hexagonal Bi2Si3O9 (space group P63/m), (10-10) biaxial strain, ε = -1.5% | WC | calculated band gap 3.45 eV
cubic MnAg2Sn (space group Fm-3m) | DFT (r2SCAN) | calculated band gap 0.00 eV
LiNbPt2 (space group P4/mmm), +2% biaxial strain in the (001) plane, other dimensions held | DFT (PBEsol) | calculated band gap 0.00 eV
tetragonal ordered MnGe0.5Sn0.5 (space group P4/mmm) | PBEsol+DMFT (remark: not the ground state) | calculated band gap 0.00 eV
rhombohedral Sr8Ir4CoCu3 (space group R3m) | DFT-LDA | calculated band gap 0.00 eV
orthorhombic Ta3HfO8 (space group Cmmm) | hybrid DFT (HSE06) | calculated band gap 0.00 eV
monoclinic Sn4PtS10 (space group C2/m) | rev-vdW-DF2 | calculated band gap 1.12 eV
Sc2PtCu2 (space group I4/mmm), -1.6% uniaxial strain along [110] | DFT (PBEsol) | calculated band gap 0.00 eV